Within mBEEF, ZrSnSe3Te (space group P3m1) is found to have a calculated band-gap energy of 0.00 eV.

B4CO4 (space group I-4) was studied in revTPSS, where its calculated band-gap energy equals 5.48 eV.

CuBi2MnO6 (space group C2/m) was studied in HISS (remark: not the ground state), where its calculated band-gap energy equals 2.52 eV.

TiTaGaAl (space group Pmmm) was studied in WC, where its calculated band-gap energy equals 0.00 eV.

Ag2VPO6 (space group C2/m) (at 6 GPa) was studied in DD-RSH-CAM+SOC, where its calculated band-gap energy equals 4.43 eV.

Mg6SSe2Te3 (space group Pm) (+2.4% (100) biaxial strain) was studied in LDA (VWN), where its calculated band-gap energy equals 1.78 eV.

Within HSE06, Sr2In2O2Te3 (space group C2/m) is found to have a calculated band-gap energy of 1.17 eV.

Within HSE06, MgCu2SiSe4 (space group Pmn21) is found to have a calculated band-gap energy of 2.12 eV.

Within r2SCAN, CaLaCoCu (space group Amm2) (constrained to the CaLaIrCu lattice) is found to have a calculated band-gap energy of 0.00 eV.

Sc2SnSiO7 (space group Cm) (constrained to the Sc2SnGeO7 lattice) was studied in PBEsol, where its calculated band-gap energy equals 3.75 eV.

Within r2SCAN, In4SnO8 (space group C2/m) is found to have a calculated band-gap energy of 1.71 eV.

Within HSE06, MoGe (space group P213) is found to have a calculated band-gap energy of 0.00 eV.